According to HSE06 (partly with r²SCAN force constants) + T-matrix and Boltzmann transport, Pb replacing C (Pb_{C}) in 3C-silicon carbide (F-43m) (neutral defects at 1e20 cm⁻³) (remark: the same calculation in r2SCAN missed its lab check) has a reduction in lattice thermal conductivity at 300 K of 72 % and a defect-induced thermal resistivity at 300 K of 4.7 m K/kW.